wolframite-type ScTaO4, (001) slab, 10.2 Å thick film / DFT (PBEsol) / mean NN distance 1.929 angstrom / slab thickness between the outermost nuclei 9.336 angstrom / shortest interatomic contact 1.839 angstrom
Co3Pd (Imm2), (100) surface, 7.7 Å film / DFT (PBEsol) / mean NN distance 2.383 angstrom / slab thickness between the outermost nuclei 6.791 angstrom / shortest interatomic contact 2.317 angstrom
AuSbS2 (P4mm), sheet, N = 3 layers / PBE+D3(BJ) / mean NN distance 2.507 angstrom / thickness between the outermost atoms 8.525 angstrom / average layer-to-layer distance 3.646 angstrom
TaWS4 (Cm), sheet, N = 2 layers / PBE+D3(BJ) / mean NN distance 2.429 angstrom / thickness between the outermost atoms 9.151 angstrom / average layer-to-layer distance 5.967 angstrom
CsSi (Cmcm), (001) slab, 9.7 Å thick film / DFT (PBEsol) / mean NN distance 2.943 angstrom / slab thickness between the outermost nuclei 9.678 angstrom / shortest interatomic contact 2.194 angstrom
NbW2Mo (Imm2), (010) surface, 6.8 Å film / DFT (PBE) / mean NN distance 2.723 angstrom / slab thickness between the outermost nuclei 4.573 angstrom / shortest interatomic contact 2.689 angstrom
AlCu (R-3m), (10-11) slab, 7.2 Å thick film / DFT (PBE) / mean NN distance 2.481 angstrom / slab thickness between the outermost nuclei 5.941 angstrom / shortest interatomic contact 2.473 angstrom
tungstenite (WS2) (P63/mmc), sheet, N = 3 layers / rev-vdW-DF2 / mean NN distance 2.416 angstrom / thickness between the outermost atoms 15.58 angstrom / average layer-to-layer distance 6.213 angstrom
vacancy-ordered double perovskite Rb2PtI6, (111) slab, 19.3 Å thick film / r2SCAN meta-GGA / mean NN distance 2.968 angstrom / slab thickness between the outermost nuclei 16.21 angstrom / shortest interatomic contact 2.693 angstrom
ordered TaAs0.5P0.5, (11-20) film, thickness of about 10 Å, with substitution of the outermost As by Bi / DFT (PBEsol) / mean NN distance 2.528 angstrom / thickness between the outermost atoms 9.940 angstrom / nearest-neighbour separation between a substitutional atom and the host film 2.935 angstrom
Zr2Si (I4/mcm), (100) slab, 6.6 Å thick film / DFT (PBEsol) / mean NN distance 2.696 angstrom / slab thickness between the outermost nuclei 5.042 angstrom / shortest interatomic contact 2.631 angstrom
fluorite-type PtSn2, (111) slab, 15.1 Å thick film / DFT (PBE) / mean NN distance 2.801 angstrom / slab thickness between the outermost nuclei 13.23 angstrom / shortest interatomic contact 2.743 angstrom
ordered W0.5Mo0.5 (Cmmm), (100) slab, 9.4 Å thick film / DFT (PBEsol) / mean NN distance 2.640 angstrom / slab thickness between the outermost nuclei 7.574 angstrom / shortest interatomic contact 2.603 angstrom
NiSi, (001) film, about 11 Å thick, with Pd for the outermost Ni / DFT (PBEsol) / mean NN distance 2.278 angstrom / thickness between the outermost atoms 10.09 angstrom / nearest-neighbour separation between a substitutional atom and the host film 2.405 angstrom
Sn2GeS2Se3Te, sheet / DFT (PBE) / mean NN distance 2.616 angstrom / thickness between the outermost atoms 3.575 angstrom / unit-cell edge length a 3.728 angstrom / cell parameter along the b axis 19.72 angstrom / mean separation ⟨d⟩ between tin and its 6 closest neighbors 2.755 angstrom / mean separation ⟨d⟩ between germanium and its 6 closest neighbors 2.555 angstrom
L12 Fe3Pt, (111) slab, 4.2 Å thick film / DFT (PBEsol) / mean NN distance 2.557 angstrom / slab thickness between the outermost nuclei 2.112 angstrom / shortest interatomic contact 2.545 angstrom
KMnS2 (C2/c), (001) slab, 4.9 Å thick film / DFT (PBE) / mean NN distance 2.438 angstrom / slab thickness between the outermost nuclei 3.583 angstrom / shortest interatomic contact 2.109 angstrom
Si2CGe (R3m), (11-20) slab, 5.1 Å thick film / DFT (PBEsol) / mean NN distance 2.060 angstrom / slab thickness between the outermost nuclei 4.659 angstrom / shortest interatomic contact 1.792 angstrom
CsCl-type KCl, (110) slab, 16.3 Å thick film / DFT (PBE) / mean NN distance 3.294 angstrom / slab thickness between the outermost nuclei 13.57 angstrom / shortest interatomic contact 3.258 angstrom
GeBiSbTe4 (R3m), sheet, N = 2 layers / r2SCAN+rVV10 / mean NN distance 3.005 angstrom / thickness between the outermost atoms 24.89 angstrom / average layer-to-layer distance 13.99 angstrom
orthorhombic MgSiN2, (010) slab, 16.2 Å thick film / DFT (PBEsol) / mean NN distance 1.806 angstrom / slab thickness between the outermost nuclei 14.94 angstrom / shortest interatomic contact 1.644 angstrom
NiAg2Al5 (Pmm2), (110) slab, 7.0 Å thick film / DFT (PBEsol) / mean NN distance 2.579 angstrom / slab thickness between the outermost nuclei 4.943 angstrom / shortest interatomic contact 2.393 angstrom
Cd2Hg3ZnTe6 (Cm), (010) surface, 20.2 Å film / DFT-LDA / mean NN distance 2.698 angstrom / slab thickness between the outermost nuclei 18.55 angstrom / shortest interatomic contact 2.582 angstrom
Ni2AuIn2 (P3m1), (11-20) slab, 4.3 Å thick film / DFT (PBEsol) / mean NN distance 2.532 angstrom / slab thickness between the outermost nuclei 2.858 angstrom / shortest interatomic contact 2.483 angstrom